First-principles data

trigonal Te, uniaxial ε_[1$\bar{1}$00] = +2%, ε$_{⊥}$ = 0
functional: PBE+D3(BJ)
⟨d$_{NN}$⟩: 2.924 Å
shortest Te–X distance (X in the first shell): 2.921 Å
longest Te bond length in the first coordination shell: 2.928 Å

YAuK$_{2}$Cl$_{6}$ [No. 225]
functional: GGA-PBE
cell volume per atom: 30.9 Å3/atom

GaAl$_{2}$P$_{2}$As [No. 156]
functional: GGA-PBE
cell volume per atom: 21.7 Å3/atom

TiCrCN [No. 160], -1% isotropic strain within the (0001) plane
functional: WC
remark: not the ground state
magnetic moment per atom: 0.31 Bohr magnetons per atom

WTe$_{2}$, two-dimensional crystal, biaxial in-plane strain ε = -0.5%
functional: HSEsol
remark: doubtful: the step to a band edge, which was taken from another method's bands, may not hold here
electron affinity: 3.34 eV

SnSiO4 [Cmmm], -0.8% uniaxial strain along [100]
functional: GGA-PBEsol
cell volume per atom: 9.9 Å3/atom

SnHf$_{2}$Sr$_{3}$O$_{9}$ [No. 123], strained +5.4% in shear between [110] and [001]
functional: GGA-PBE
directionally averaged hole effective mass (harmonic mean): 1.345 m_e
E(ε) − E(0): 10.45 meV atom⁻¹
shear stress component: 4.411 GPa

NbLiO$_{3}$ [No. 148], keeping the LiAsO$_{3}$ lattice
functional: GGA-PBEsol
⟨d$_{NN}$⟩: 1.871 Å
average Nb-site bond length (6 nearest neighbors): 1.977 Å

Al$_{2}$Ga$_{3}$As$_{4}$Sb [No. 160]
functional: GGA-PBEsol
enthalpy of formation: -0.27 eV per atom

YScN$_{2}$ [No. 156]
functional: LDA (VWN)
directionally averaged hole effective mass (harmonic mean): 0.436 m_e

ordered Sc$_{0.75}$Ga$_{0.25}$N [No. 65]
functional: GW (G₀W₀@PBE)
calculated band gap: 1.31 eV

CuPt-ordered Ga2AsSb [R3m], -1.5% uniaxial strain along [0001]
functional: r2SCAN meta-GGA
cell volume per atom: 25.6 Å3/atom

perovskite SnBaO$_{3}$, +1.2% isotropic strain within the (110) plane
functional: rigid-ion Morse (force field)
lowest zone-center optical phonon frequency (negative if imaginary): 132.2 1/cm

TaWO4 [Pmn21]
functional: GGA-PBE
density of states N(E) averaged over approximately E$_{F}$ ± 0.4 eV: 0.384 states/eV per atom

SnGeO4 [Cmmm], +3% biaxial strain in the (010) plane, other dimensions held
functional: GGA-PBEsol
remark: doubtful: the result may owe much to the strain of another method's geometry
calculated band gap: 0.00 eV

Al$_{3}$CoTaTi [No. 38]
functional: r2SCAN meta-GGA
remark: doubtful: it includes the strain energy of another functional's geometry
enthalpy of formation: -0.34 eV per atom

Al$_{5}$GaP$_{5}$Sb [No. 8]
functional: GGA-PBE
average Sb-site bond length (4 nearest neighbors): 2.601 Å

WP [No. 187]
functional: PET-OMat-S (machine-learned potential)
lowest zone-center optical phonon frequency (negative if imaginary): 357.3 1/cm

MgZnAsCl [P3m1], at 1.5 GPa
functional: HSE06 hybrid DFT
calculated minimum direct band gap: 0.561 eV

GdOBr [No. 129], -3% biaxial strain in (001), no Poisson relaxation
functional: HSE06 hybrid DFT
magnetic moment per atom: 2.33 Bohr magnetons per atom

HfW2N3 [P-3m1]
functional: MACE-MPA-0 (machine-learned potential)
remark: doubtful: it relaxed to a cell whose proportions differ from the given one's by over 8%
cell volume per atom: 11.0 Å3/atom

ordered Ga$_{0.2}$Al$_{0.8}$P [No. 160]
functional: GGA-PBEsol
enthalpy of formation: -0.54 eV per atom

ψ-In$_{2}$Au$_{3}$, +1.2% isotropic strain within the (0001) plane
functional: PET-MAD-S 1.6 (machine-learned potential)
cell volume per atom: 21.6 Å3/atom

rutile ZnF$_{2}$ [No. 136], uniaxial ε_[001] = +3%, ε$_{⊥}$ = 0
functional: GGA-PBE
electron effective mass: 0.43 m_e